Simulation summary

Calculations on ordered AlAs0.75Sb0.25 (space group No. 160) (at p = 4 GPa) with PBE yield a theoretical direct band gap of 0.843 eV.
With SevenNet-l3i5+D3(BJ) (machine-learned potential), we obtain for aluminum monoxycarbide (space group No. 46) a bulk elastic modulus of 174 GPa.
Calculations on Ag2TaNbO6 (space group No. 146) with rev-vdW-DF2 yield a theoretical direct band gap of 1.944 eV.
With r²SCAN, we obtain for Ta5W2C7 (space group No. 166) (+1.5% (0001) biaxial strain) a mean atomic volume of 11.1 Å^3/atom.